| formula | case | functional | remark | result |
|---|---|---|---|---|
| Li–Hf pair (neutral atoms, isolated) | lowest-energy state found, classical scattering from the repulsive branch, as a function of c.m. collision energy | scalar-relativistic r²SCAN | not checked against measurements | momentum-transfer cross section (at 100 eV) 2.13 Å²; momentum-transfer cross section (at 300 eV) 1.12 Å²; momentum-transfer cross section (at 1000 eV) 0.506 Å²; momentum-transfer cross section (at 3000 eV) 0.215 Å² |
| In–Cs pair (neutral atoms, isolated) | lowest-energy state found, classical scattering from the repulsive branch, as a function of c.m. collision energy | scalar-relativistic LDA | not checked against measurements | momentum-transfer cross section (at 100 eV) 5.85 Å²; momentum-transfer cross section (at 300 eV) 3.69 Å²; momentum-transfer cross section (at 1000 eV) 2.10 Å²; momentum-transfer cross section (at 3000 eV) 1.12 Å² |
| F–La pair (neutral atoms, isolated) | lowest-energy state found, classical scattering from the repulsive branch, as a function of c.m. collision energy | scalar-relativistic MP2 | not checked against measurements | momentum-transfer cross section (at 100 eV) 3.13 Å²; momentum-transfer cross section (at 300 eV) 1.98 Å²; momentum-transfer cross section (at 1000 eV) 0.999 Å² |
| an isolated pair of neutral Br and Ba atoms | lowest electronic state found, classical scattering by the repulsive part of the potential, by centre-of-mass energy | scalar-relativistic r²SCAN | not checked against measurements | momentum-transfer cross section (at 100 eV) 5.70 Å²; momentum-transfer cross section (at 300 eV) 3.44 Å²; momentum-transfer cross section (at 1000 eV) 1.84 Å²; momentum-transfer cross section (at 3000 eV) 0.962 Å² |
| Cr–Bi pair (neutral atoms, isolated) | lowest-energy state found, classical scattering from the repulsive branch, as a function of c.m. collision energy | scalar-relativistic MP2 | not checked against measurements; less sure, as one determinant describes the pair poorly | momentum-transfer cross section (at 100 eV) 5.00 Å²; momentum-transfer cross section (at 300 eV) 3.09 Å²; momentum-transfer cross section (at 1000 eV) 1.67 Å²; momentum-transfer cross section (at 3000 eV) 0.903 Å² |
| Mg–Xe pair (neutral atoms, isolated) | lowest-energy state found, classical scattering from the repulsive branch, as a function of c.m. collision energy | scalar-relativistic LDA | not checked against measurements | momentum-transfer cross section (at 100 eV) 4.18 Å²; momentum-transfer cross section (at 300 eV) 2.36 Å²; momentum-transfer cross section (at 1000 eV) 1.18 Å²; momentum-transfer cross section (at 3000 eV) 0.552 Å² |
| Ne–As pair (neutral atoms, isolated) | lowest-energy state found, classical scattering from the repulsive branch, as a function of c.m. collision energy | scalar-relativistic Hartree-Fock | not checked against measurements | momentum-transfer cross section (at 100 eV) 2.75 Å²; momentum-transfer cross section (at 300 eV) 1.66 Å²; momentum-transfer cross section (at 1000 eV) 0.790 Å²; momentum-transfer cross section (at 3000 eV) 0.357 Å² |
| an isolated pair of neutral Mg and Cl atoms | lowest electronic state found, classical scattering by the repulsive part of the potential, by centre-of-mass energy | scalar-relativistic r²SCAN | not checked against measurements | momentum-transfer cross section (at 100 eV) 2.86 Å²; momentum-transfer cross section (at 300 eV) 1.49 Å²; momentum-transfer cross section (at 1000 eV) 0.686 Å²; momentum-transfer cross section (at 3000 eV) 0.275 Å² |
| an isolated pair of neutral Co and Se atoms | lowest electronic state found, classical scattering by the repulsive part of the potential, by centre-of-mass energy | scalar-relativistic MP2 | not checked against measurements; less sure, as one determinant describes the pair poorly | momentum-transfer cross section (at 100 eV) 3.57 Å² |
| Ne–Xe pair (neutral atoms, isolated) | lowest-energy state found, classical scattering from the repulsive branch, as a function of c.m. collision energy | scalar-relativistic ωB97M-V | the same calculation in r2SCAN missed its lab check on noble gases' repulsion below 80 eV | momentum-transfer cross section (at 100 eV) 3.62 Å²; momentum-transfer cross section (at 300 eV) 2.16 Å²; momentum-transfer cross section (at 1000 eV) 1.06 Å²; momentum-transfer cross section (at 3000 eV) 0.494 Å² |
| an isolated pair of neutral Mo and Cd atoms | lowest electronic state found, classical scattering by the repulsive part of the potential, by centre-of-mass energy | scalar-relativistic MP2 | not checked against measurements | momentum-transfer cross section (at 100 eV) 5.11 Å²; momentum-transfer cross section (at 300 eV) 3.20 Å²; momentum-transfer cross section (at 1000 eV) 1.83 Å²; momentum-transfer cross section (at 3000 eV) 0.996 Å² |
| Se–Re pair (neutral atoms, isolated) | lowest-energy state found, classical scattering from the repulsive branch, as a function of c.m. collision energy | scalar-relativistic Hartree-Fock | not checked against measurements | momentum-transfer cross section (at 100 eV) 4.92 Å²; momentum-transfer cross section (at 300 eV) 3.13 Å²; momentum-transfer cross section (at 1000 eV) 1.75 Å²; momentum-transfer cross section (at 3000 eV) 0.975 Å² |
| Ga–Cs pair (neutral atoms, isolated) | lowest-energy state found, classical scattering from the repulsive branch, as a function of c.m. collision energy | scalar-relativistic CCSD(T) | not checked against measurements | momentum-transfer cross section (at 100 eV) 4.97 Å²; momentum-transfer cross section (at 300 eV) 3.03 Å²; momentum-transfer cross section (at 1000 eV) 1.68 Å²; momentum-transfer cross section (at 3000 eV) 0.880 Å² |
| an isolated pair of neutral Mg and Hg atoms | lowest electronic state found, classical scattering by the repulsive part of the potential, by centre-of-mass energy | scalar-relativistic LDA | not checked against measurements | momentum-transfer cross section (at 100 eV) 4.02 Å²; momentum-transfer cross section (at 300 eV) 2.43 Å²; momentum-transfer cross section (at 1000 eV) 1.24 Å²; momentum-transfer cross section (at 3000 eV) 0.622 Å² |
| Mn–Hf pair (neutral atoms, isolated) | lowest-energy state found, classical scattering from the repulsive branch, as a function of c.m. collision energy | scalar-relativistic CCSD(T) | not checked against measurements; less sure, as one determinant describes the pair poorly | momentum-transfer cross section (at 100 eV) 3.79 Å²; momentum-transfer cross section (at 300 eV) 2.52 Å² |
| Al–Cl pair (neutral atoms, isolated) | lowest-energy state found, classical scattering from the repulsive branch, as a function of c.m. collision energy | scalar-relativistic PBE0 | not checked against measurements | momentum-transfer cross section (at 100 eV) 3.03 Å²; momentum-transfer cross section (at 300 eV) 1.58 Å²; momentum-transfer cross section (at 1000 eV) 0.717 Å²; momentum-transfer cross section (at 3000 eV) 0.293 Å² |
| an isolated pair of neutral Se and Rb atoms | lowest electronic state found, classical scattering by the repulsive part of the potential, by centre-of-mass energy | scalar-relativistic Hartree-Fock | not checked against measurements | momentum-transfer cross section (at 100 eV) 4.77 Å²; momentum-transfer cross section (at 300 eV) 2.83 Å²; momentum-transfer cross section (at 1000 eV) 1.48 Å²; momentum-transfer cross section (at 3000 eV) 0.775 Å² |
| B–Cu pair (neutral atoms, isolated) | lowest-energy state found, classical scattering from the repulsive branch, as a function of c.m. collision energy | scalar-relativistic r²SCAN | not checked against measurements | momentum-transfer cross section (at 100 eV) 1.78 Å²; momentum-transfer cross section (at 300 eV) 1.01 Å²; momentum-transfer cross section (at 1000 eV) 0.456 Å²; momentum-transfer cross section (at 3000 eV) 0.184 Å² |
| Ru–Sb pair (neutral atoms, isolated) | lowest-energy state found, classical scattering from the repulsive branch, as a function of c.m. collision energy | scalar-relativistic LDA | not checked against measurements | momentum-transfer cross section (at 100 eV) 5.25 Å²; momentum-transfer cross section (at 300 eV) 3.42 Å²; momentum-transfer cross section (at 1000 eV) 1.91 Å²; momentum-transfer cross section (at 3000 eV) 1.05 Å² |
| an isolated pair of neutral C and Sb atoms | lowest electronic state found, classical scattering by the repulsive part of the potential, by centre-of-mass energy | scalar-relativistic ωB97M-V | not checked against measurements | momentum-transfer cross section (at 100 eV) 2.87 Å²; momentum-transfer cross section (at 300 eV) 1.62 Å²; momentum-transfer cross section (at 1000 eV) 0.775 Å²; momentum-transfer cross section (at 3000 eV) 0.336 Å² |
| Be–Lu pair (neutral atoms, isolated) | lowest-energy state found, classical scattering from the repulsive branch, as a function of c.m. collision energy | scalar-relativistic LDA | not checked against measurements | momentum-transfer cross section (at 100 eV) 2.34 Å²; momentum-transfer cross section (at 300 eV) 1.30 Å²; momentum-transfer cross section (at 1000 eV) 0.603 Å²; momentum-transfer cross section (at 3000 eV) 0.266 Å² |
| I–Os pair (neutral atoms, isolated) | lowest-energy state found, classical scattering from the repulsive branch, as a function of c.m. collision energy | scalar-relativistic r²SCAN | not checked against measurements | momentum-transfer cross section (at 100 eV) 5.77 Å²; momentum-transfer cross section (at 300 eV) 3.80 Å²; momentum-transfer cross section (at 1000 eV) 2.19 Å²; momentum-transfer cross section (at 3000 eV) 1.23 Å² |
| Li–Mo pair (neutral atoms, isolated) | lowest-energy state found, classical scattering from the repulsive branch, as a function of c.m. collision energy | scalar-relativistic MP2 | not checked against measurements; less sure, as one determinant describes the pair poorly | momentum-transfer cross section (at 100 eV) 1.97 Å²; momentum-transfer cross section (at 300 eV) 1.02 Å²; momentum-transfer cross section (at 1000 eV) 0.441 Å²; momentum-transfer cross section (at 3000 eV) 0.167 Å² |
| P–Ba pair (neutral atoms, isolated) | lowest-energy state found, classical scattering from the repulsive branch, as a function of c.m. collision energy | scalar-relativistic ωB97M-V | not checked against measurements | momentum-transfer cross section (at 100 eV) 4.72 Å²; momentum-transfer cross section (at 300 eV) 2.75 Å²; momentum-transfer cross section (at 1000 eV) 1.33 Å²; momentum-transfer cross section (at 3000 eV) 0.634 Å² |
| P–Co pair (neutral atoms, isolated) | lowest-energy state found, classical scattering from the repulsive branch, as a function of c.m. collision energy | scalar-relativistic MP2 | not checked against measurements; less sure, as one determinant describes the pair poorly; far from CCSD(T), as second order isn't enough | momentum-transfer cross section (at 100 eV) 2.80 Å²; momentum-transfer cross section (at 300 eV) 1.75 Å²; momentum-transfer cross section (at 1000 eV) 0.884 Å²; momentum-transfer cross section (at 3000 eV) 0.410 Å² |
| Cu–Hg pair (neutral atoms, isolated) | lowest-energy state found, classical scattering from the repulsive branch, as a function of c.m. collision energy | scalar-relativistic ωB97M-V | not checked against measurements | momentum-transfer cross section (at 100 eV) 4.70 Å²; momentum-transfer cross section (at 300 eV) 3.00 Å²; momentum-transfer cross section (at 1000 eV) 1.68 Å²; momentum-transfer cross section (at 3000 eV) 0.941 Å² |
| Ca–Nb pair (neutral atoms, isolated) | lowest-energy state found, classical scattering from the repulsive branch, as a function of c.m. collision energy | scalar-relativistic PBE0 | not checked against measurements | momentum-transfer cross section (at 100 eV) 4.06 Å²; momentum-transfer cross section (at 300 eV) 2.47 Å²; momentum-transfer cross section (at 1000 eV) 1.29 Å²; momentum-transfer cross section (at 3000 eV) 0.629 Å² |
| He–Os pair (neutral atoms, isolated) | lowest-energy state found, classical scattering from the repulsive branch, as a function of c.m. collision energy | scalar-relativistic ωB97M-V | not checked against measurements | momentum-transfer cross section (at 100 eV) 1.69 Å²; momentum-transfer cross section (at 300 eV) 0.905 Å²; momentum-transfer cross section (at 1000 eV) 0.395 Å²; momentum-transfer cross section (at 3000 eV) 0.159 Å² |
| an isolated pair of neutral Ge and In atoms | lowest electronic state found, classical scattering by the repulsive part of the potential, by centre-of-mass energy | scalar-relativistic MP2 | not checked against measurements | momentum-transfer cross section (at 100 eV) 4.48 Å²; momentum-transfer cross section (at 300 eV) 2.91 Å² |
| an isolated pair of neutral Na and Cd atoms | lowest electronic state found, classical scattering by the repulsive part of the potential, by centre-of-mass energy | scalar-relativistic PBE0 | not checked against measurements | momentum-transfer cross section (at 100 eV) 3.59 Å²; momentum-transfer cross section (at 300 eV) 2.11 Å²; momentum-transfer cross section (at 1000 eV) 1.03 Å²; momentum-transfer cross section (at 3000 eV) 0.489 Å² |
| Ne–Cl pair (neutral atoms, isolated) | lowest-energy state found, classical scattering from the repulsive branch, as a function of c.m. collision energy | scalar-relativistic LDA | not checked against measurements | momentum-transfer cross section (at 100 eV) 2.28 Å²; momentum-transfer cross section (at 300 eV) 1.30 Å²; momentum-transfer cross section (at 1000 eV) 0.597 Å²; momentum-transfer cross section (at 3000 eV) 0.237 Å² |
| Se–Kr pair (neutral atoms, isolated) | lowest-energy state found, classical scattering from the repulsive branch, as a function of c.m. collision energy | scalar-relativistic CCSD(T) | not checked against measurements | momentum-transfer cross section (at 100 eV) 4.54 Å²; momentum-transfer cross section (at 300 eV) 2.74 Å²; momentum-transfer cross section (at 1000 eV) 1.45 Å² |